First-principles data

| Formula | Symmetry | System | Theory | Remark | Result |
|---|---|---|---|---|---|
| YSiO | R-3m | - | DFT-PBEsol | - | hole effective mass mh* harmonically averaged over directions 0.714 m₀; VRH shear modulus G 69.20 GPa; VRH Young's modulus 172.5 GPa; elastic tensor component C11 211.9 GPa; elastic tensor component C12 86.49 GPa |
| CoLaO₆Po | P312 | - | DFT-PBEsol | doubtful | hole effective mass mh* harmonically averaged over directions 2.704 m₀ |
| GePdS₂Se | C2/m | - | DFT (LDA) | - | hole effective mass mh* harmonically averaged over directions 1.336 m₀ |
| ordered Ta₀.₅Nb₂.₅Se₁₂I | Cccm | - | DFT-r2SCAN | - | hole effective mass mh* harmonically averaged over directions 0.861 m₀; VRH shear modulus G 6.39 GPa; VRH Young's modulus 17.20 GPa; highest Γ-point phonon frequency of the simulation cell 321.8 cm-1; Poisson's ratio νH in the Hill approximation 0.346; vL (polycrystal) 2.310 km/s |
| cesium manganese indium chloride (CsMnInCl₆) | P312 | - | DFT-PBEsol | doubtful | hole effective mass mh* harmonically averaged over directions 4.591 m₀ |
| calcium zinc selenide (CaZnSe₂) | Cmmm | - | DFT-r2SCAN | - | hole effective mass mh* harmonically averaged over directions 1.052 m₀ |
| Ga₅InSSe₅ | Cm | - | DFT (LDA) | - | hole effective mass mh* harmonically averaged over directions 0.212 m₀ |
| CaAlGaB2O7 | R3c | - | DFT-PBEsol | doubtful | hole effective mass mh* harmonically averaged over directions 6.309 m₀ |
| H₂Rb₂Te | C2/c | - | DFT-HSE06 | doubtful | hole effective mass mh* harmonically averaged over directions 3.201 m₀ |
| rubidium lithium indium chloride (RbLi₂InCl₆) | R3̄ | - | vdW-DF-C09 | doubtful | hole effective mass mh* harmonically averaged over directions 1.753 m₀ |
| AsB₄GaP₃Sb | P1 | - | DFT-PBEsol | - | hole effective mass mh* harmonically averaged over directions 0.315 m₀; ΔE_mix vs. I4̄ GaB₄P₄Sb and I4̄ GaB₄As₄Sb 1.828 meV per atom |
| ordered In₀.₅Al₀.₅Se | C2/c | - | TASK | - | hole effective mass mh* harmonically averaged over directions 0.528 m₀ |
| BaGe₃Se₃Te | Cm | - | DFT-PBEsol | - | hole effective mass mh* harmonically averaged over directions 0.613 m₀ |
| CuS₂Sc₅Se₆ | R3m | - | DFT-HSE06 | - | hole effective mass mh* harmonically averaged over directions 0.681 m₀; ΔE_mix vs. F4̄3m Sc₅CuS₈ and F4̄3m Sc₅CuSe₈ 3.998 meV per atom |
| ordered HfSn₀.₅Si₀.₅O₄ | Imm2 | - | DFT-HSE06 | - | hole effective mass mh* harmonically averaged over directions 1.648 m₀ |
| S₄Sb₆Se₂Te₃ | Cm | atomically thin sheet, 2 layers | HLE17 | - | hole effective mass mh* harmonically averaged over directions 0.864 m₀ |
| Bi₂S₂Te | R3̄m | - | PBEsol+D3(BJ) | doubtful | hole effective mass mh* harmonically averaged over directions 1.660 m₀ |
| lead oxide (PbO) | P6₃mc | atomically thin sheet, 2 layers | TASK | - | hole effective mass mh* harmonically averaged over directions 2.199 m₀ |
| S₄Se₂Sn₃ | P1̄ | - | DFT (LDA) | - | hole effective mass mh* harmonically averaged over directions 0.880 m₀ |
| ordered Mg₀.₂₅Cd₀.₅Zn₀.₂₅S | R3m | - | DFT-r2SCAN | - | hole effective mass mh* harmonically averaged over directions 0.508 m₀ |
| ordered Hf₁.₅Zr₀.₅Ni₂GaBi | C2 | - | DFT-PBEsol | - | hole effective mass mh* harmonically averaged over directions 0.575 m₀ |
| BaScAgS2Se | Cmcm | - | MS-B86bl | - | hole effective mass mh* harmonically averaged over directions 0.598 m₀ |
| NaLiC2N2 | Pmc21 | - | DFT-PBEsol | doubtful | hole effective mass mh* harmonically averaged over directions 6.986 m₀ |
| ScSiTe₃ | P3̄1m | - | rev-vdW-DF2 | - | hole effective mass mh* harmonically averaged over directions 0.275 m₀; VRH shear modulus G 17.43 GPa; VRH Young's modulus 42.83 GPa; elastic tensor component C11 75.35 GPa; elastic tensor component C12 17.80 GPa |